PBEsol gives MoNiP2 (P6_3/mmc) a formation energy of -0.68 eV per atom. PET-OMat-S (machine-learned potential) predicts that MgSe2Zn (R3m) has a formation energy of -0.97 eV per atom. PBEsol gives F6LiV (Fm-3m) a formation energy of -2.85 eV per atom. r2SCAN predicts that BaNaO6ScW (F-43m) has a formation energy of -2.98 eV per atom. SCAN gives AlGaS6Sb2 (R3m) (remark: doubtful: it includes the strain energy of another functional's geometry) a formation energy of -0.53 eV per atom. AM05 predicts that Ge2LaRhZn (I-4m2) has a formation energy of -0.70 eV per atom. LDA gives AsOTa (P2_1/c) (remark: doubtful: it includes the strain energy of another functional's geometry) a formation energy of -1.44 eV per atom. optB88-vdW gives GaPt6Sb (Fm-3m) (remark: doubtful: it includes the strain energy of another functional's geometry) a formation energy of -0.16 eV per atom. PET-MAD-S 1.6 (machine-learned potential) gives Mo3TaTi2 (P4/mmm) a formation energy of -0.11 eV per atom. HSE06 gives MoNbTa4 (P3m1) (remark: doubtful: it includes the strain energy of another functional's geometry) a formation energy of -0.06 eV per atom. vdW-DF3-opt2 predicts that CsMgSe3Y (Cmcm) has a formation energy of -1.63 eV per atom. LDA predicts that Au10NbTa (C2/m) (remark: doubtful: it includes the strain energy of another functional's geometry) has a formation energy of 0.03 eV per atom. rev-vdW-DF2 predicts that GeMg3O (Pm-3m) has a formation energy of -1.19 eV per atom. MACE-MPA-0 (machine-learned potential) gives PdSbSr (P-6m2) a formation energy of -0.91 eV per atom. r2SCAN predicts that AuGaMgSr (R3m) has a formation energy of -0.48 eV per atom. RPA@r²SCAN gives NSi (Pnnm) a formation energy of -0.91 eV per atom. PET-OMat-S (machine-learned potential) predicts that BeHg3Te4 (P-43m) has a formation energy of -0.18 eV per atom. r²SCAN+rVV10 gives C2TaTi (R3m) a formation energy of -0.69 eV per atom. PBEsol predicts that InLaSi (Pmmm) has a formation energy of -0.55 eV per atom. HSE06 gives AgAuCaMgZn (C222_1) a formation energy of -0.38 eV per atom. r²SCAN+SOC gives AlInNSb (P3m1) (remark: doubtful: it includes the strain energy of another functional's geometry) a formation energy of -0.09 eV per atom. PBEsol predicts that CuSnZr (P6_3/mmc) has a formation energy of -0.44 eV per atom. WC predicts that MoN2Zn (P6_3/mmc) (remark: doubtful: it includes the strain energy of another functional's geometry) has a formation energy of -0.39 eV per atom. MACE-MPA-0 (machine-learned potential) predicts that FeHfIrTl (F-43m) has a formation energy of -0.11 eV per atom. HSE06 predicts that B4ScTa (Immm) has a formation energy of -0.99 eV per atom. LDA predicts that CdCu2GeSe2Te2 (Fmm2) (remark: doubtful: it includes the strain energy of another functional's geometry) has a formation energy of -0.18 eV per atom. PET-OMat-S (machine-learned potential) predicts that PPt5Ti (P4/mmm) has a formation energy of -0.70 eV per atom. SevenNet-0 (machine-learned potential) predicts that MgBeSnPbP2As2 (P1) has a formation energy of -0.14 eV per atom. PET-MAD-S 1.6 (machine-learned potential) predicts that Fr2Na6SeTe3 (Fmm2) has a formation energy of -1.07 eV per atom. LDA predicts that GeSn2Se6 (C2/m) (remark: doubtful: it includes the strain energy of another functional's geometry) has a formation energy of -0.25 eV per atom. PBEsol gives GePt3Si2TiZr2 (Imm2) a formation energy of -1.01 eV per atom. r2SCAN predicts that As3Ga5In2P4 (Cm) has a formation energy of -0.44 eV per atom.